Computed values

| compound | symmetry | system | measured | method | remark | result |
|---|---|---|---|---|---|---|
| Ba1 Ca1 O6 Sn2 | P4/mmm | fixed CaPbSn2O6 cell | - | PBE | doubtful | hole conductivity effective mass (directional harmonic mean) 1.795 m0 |
| NaAlSi2O6 jadeite | - | under biaxial strain of +0.75% in the (001) plane | - | mBJ | - | calculated direct gap Eg,dir 7.671 eV |
| Sb2Hf2O7 | Fd-3m | - | - | PBEsol | - | elastic tensor component C44 71.71 GPa; Poisson's ratio νH in the Hill approximation 0.296; isotropic aggregate VP 5.731 km/s; transverse wave speed cT in a polycrystalline solid 3.084 km/s; elastic Debye temperature θD 432.8 K |
| Cu6PdSn | P4/mmm | - | - | PBE | - | cell volume per atom 13.8 Å³/atom |
| ordered Hf0.75Zr0.25Se2 | - | 2D sheet | - | PBEsol | - | hole conductivity effective mass (directional harmonic mean) 0.176 m0 |
| Al | - | - | bulk modulus 75.2 GPa (isothermal) | revPBE | - | bulk modulus 77 GPa |
| Co2PdSi6 | P-3m1 | - | - | PBEsol | - | average DOS within approximately ±0.2 eV of the Fermi level 0.242 states/eV per atom |
| TiO2-II | Pbcn | - | TiO2 (anatase, I41/amd): hole mass 0.8 m_e (298 K) | PBE | - | hole conductivity effective mass (directional harmonic mean) 1.539 m0 |
| Al2 Ga1 In1 Se6 | R3 | shear strain of +3.38% between the [0001] and [1-100] directions | - | PET-OMat-S (machine-learned potential) | - | energy relative to the unstrained structure 1.450 meV atom⁻¹; shear stress 0.616 GPa |
| Ba2SnTiO6 | Amm2 | -1% biaxial strain in the (001) plane | - | PBEsol | - | cell volume per atom 13.3 Å³/atom |
| ErNbO4 | I-4m2 | +2% biaxial strain in the (001) plane, other dimensions held | - | PBEsol | - | mean distance to the closest neighbouring atom 2.025 Å; d_min(Nb–first shell) 1.957 Å; longest Nb–X distance (X = first-shell neighbor) 2.055 Å |
| As1 F5 | I4/m | - | - | LDA | - | calculated direct gap Eg,dir 4.148 eV |
| Cd3HgSe2Te2 | Pmm2 | - | - | PBE+D3 | - | lowest zone-center optical phonon frequency (negative if imaginary) 16.67 1/cm |
| PtNi3Pb4 | R3m | - | - | PW91 | - | average DOS within approximately ±0.2 eV of the Fermi level 0.574 states/eV per atom |
| Cs1 I6 Pb2 Rb1 | P4/mmm | P = 3 GPa | - | HSE06 | - | calculated energy gap 1.37 eV |
| rock-salt SiC | Fm-3m | - | SiC (phase not stated): bulk modulus 213 GPa (ceramic of density 3.12 g/cm3) | PET-OMat-S (machine-learned potential) | - | bulk modulus 265 GPa |